hexagonal Co (P63/mmc), step along [0001] on the (10-10) surface, unreconstructed, one layer high; LDA on rescaled PBEsol geometries (remark: the same calculation in r2SCAN+rVV10 missed its lab check); step line energy normalised by that of a step running along [-12-10]: 1.30; E_step per unit length (extrapolated to L → ∞ from terrace widths L = 3.7–13.5 Å): 179.5 meV/Å